OH-terminated amorphous SiO2 (4.1 OH nm⁻²), reaction [C11H19O2]* + Hf(NMe2)4 → NMe2* + [C11H19O2]Hf(NMe2)3* (Hf(NMe2)4 = tetrakis(dimethylamido)hafnium) at a full inhibitor layer of 2,2,6,6-tetramethyl-3,5-heptanedione (enol) (bound by Hthd + OH* → C11H19O2* + H2O; 1.4 per nm²), less one molecule per cell,, surface cell area 1.45 nm², p = 10 Pa by transition-state theory on ωB97M-V//r2SCAN+rVV10 (remark: not checked against measurements; from a constrained structure, not a true saddle; one patch of a glass that a learned potential made; the product can fall back, so it assumes a further step that takes 1 s; the slab has a lower form; with estimated vibrations) → log10 of the net rate per site in s⁻¹, ignoring competing reactions (150 °C) -25.9, log10 of the net rate per site in s⁻¹, ignoring competing reactions (250 °C) -24.5, log10 of the net rate per site in s⁻¹, ignoring competing reactions (350 °C) -23.5
OH-terminated amorphous HfO2 (6.7 OH nm⁻²), reaction O-[C3H9Si]* + HfCp(NMe2)3 → O-Hf(C5H5)(NMe2)2* + [C3H9Si]NMe2 (HfCp(NMe2)3 = (cyclopentadienyl)tris(dimethylamido)hafnium) at a full inhibitor layer of (dimethylamino)trimethylsilane (bound by SiMe3(NMe2) + H* → SiC3H9* + C2H7N; 2.5 per nm²), surface cell area 1.19 nm², p = 10 Pa by transition-state theory on r2SCAN+rVV10 (remark: not checked against measurements; a higher saddle may lie on the way; from a constrained structure, not a true saddle; one patch of a glass that a learned potential made; other bonds change too; the separated products may be too high; the true top may be higher; with estimated vibrations) → log10 of the net rate per site in s⁻¹, ignoring competing reactions (150 °C) -28.4, log10 of the net rate per site in s⁻¹, ignoring competing reactions (250 °C) -24.3, log10 of the net rate per site in s⁻¹, ignoring competing reactions (350 °C) -21.6
H-terminated Si(100)-(2×1), one H per surface dimer atom, reaction B2H6 → B2H5* + H* (opening one of the surface's Si-Si bonds), surface cell area 1.18 nm², p = 10 Pa by transition-state theory on HSE06-D3(BJ)//r2SCAN+rVV10 (remark: r2SCAN+rVV10 missed its lab check on sticking probabilities; a lower path may exist; with estimated vibrations) → log10 of the net rate per site in s⁻¹, ignoring competing reactions (150 °C) -30.8, log10 of the net rate per site in s⁻¹, ignoring competing reactions (250 °C) -24.5, log10 of the net rate per site in s⁻¹, ignoring competing reactions (350 °C) -20.1, log10 of the net rate per site in s⁻¹, ignoring competing reactions (450 °C) -17.0
pristine Ru(0001), reaction Ru(C6H6)(chd) → Ru(chd)* + C6H6* (Ru(C6H6)(chd) = (benzene)(1,3-cyclohexadiene)ruthenium) at a full inhibitor layer of acetic acid (bound by AcOH → C2H3O2* + ½ H2; 7.6 per nm²), less one molecule per cell,, surface cell area 1.57 nm², p = 10 Pa by transition-state theory on optB88-vdW//r2SCAN+rVV10 (remark: not checked against measurements; a structure isn't fully relaxed; a surface atom is drawn up, over an unknown barrier; from a constrained structure, not a true saddle; its electronic state is in doubt; the final products' energy is unknown; with estimated vibrations) → log10 of the net rate per site in s⁻¹, ignoring competing reactions (150 °C) -73.1, log10 of the net rate per site in s⁻¹, ignoring competing reactions (250 °C) -59.6, log10 of the net rate per site in s⁻¹, ignoring competing reactions (350 °C) -50.3
bare Cu(111), reaction benzaldehyde → C7H5O* + H* (by C-H scission), 0.88 nm² cell, gas at 10 Pa by transition-state theory on r2SCAN+rVV10 (remark: this method missed its lab check on sticking probabilities; assumes that the H is carried off) → log10 of the net rate per site in s⁻¹, ignoring competing reactions (150 °C) 1.5, log10 of the net rate per site in s⁻¹, ignoring competing reactions (250 °C) 1.3, log10 of the net rate per site in s⁻¹, ignoring competing reactions (350 °C) 1.2, log10 of the net rate per site in s⁻¹, ignoring competing reactions (450 °C) 1.1
pristine Mo(110), reaction MoCl5 → MoCl4* + Cl* at a full inhibitor layer of benzotriazole (bound by benzotriazole → C6H5N3*; 2.0 per nm²), less one molecule per cell,, surface cell area 1.54 nm², p = 10 Pa by transition-state theory on rev-vdW-DF2//r2SCAN+rVV10 (remark: not checked against measurements; an upper limit; other bonds change too; with estimated vibrations) → log10 of the net rate per site in s⁻¹, ignoring competing reactions (250 °C) 4.1, log10 of the net rate per site in s⁻¹, ignoring competing reactions (400 °C) 4.1, log10 of the net rate per site in s⁻¹, ignoring competing reactions (550 °C) 4.0
OH-terminated amorphous Al2O3 (7.2 OH nm⁻²), reaction [C5H7O2]* + WCl5 → Cl* + [C5H7O2]WCl4* at a full inhibitor layer of acetylacetone (enol) (bound by Hacac + OH* → C5H7O2* + H2O; 3.6 per nm²), less one molecule per cell,, surface cell area 1.11 nm², p = 10 Pa by transition-state theory on optB88-vdW//r2SCAN+rVV10 (remark: not checked against measurements; a surface atom is drawn up, over an unknown barrier; from a constrained structure, not a true saddle; includes a rearrangement of the surface; one patch of a glass that a learned potential made; the product can fall back, so it assumes a further step that takes 1 s; the slab has a lower form; with estimated vibrations) → log10 of the net rate per site in s⁻¹, ignoring competing reactions (250 °C) -1.5, log10 of the net rate per site in s⁻¹, ignoring competing reactions (400 °C) -4.4, log10 of the net rate per site in s⁻¹, ignoring competing reactions (550 °C) -6.2
amorphous Si3N4 with 4.3 NH2 and 4.3 NH per nm², reaction [C4H8O]* + Mo(CO)6 → [C4H8O]Mo(CO)5* + CO at a full inhibitor layer of butanal (bound by butanal → C4H8O*; 0.9 per nm²), 1.16 nm² cell, gas at 10 Pa by transition-state theory on rev-vdW-DF2//r2SCAN+rVV10 (remark: not checked against measurements; a higher saddle may lie on the way; from a constrained structure, not a true saddle; its edge-sharing tetrahedra may be unusually reactive; one patch of a glass that a learned potential made; the separated products may be too high; the slab has a lower form; with estimated vibrations) → log10 of the net rate per site in s⁻¹, ignoring competing reactions (150 °C) -24.7, log10 of the net rate per site in s⁻¹, ignoring competing reactions (250 °C) -20.0, log10 of the net rate per site in s⁻¹, ignoring competing reactions (350 °C) -16.8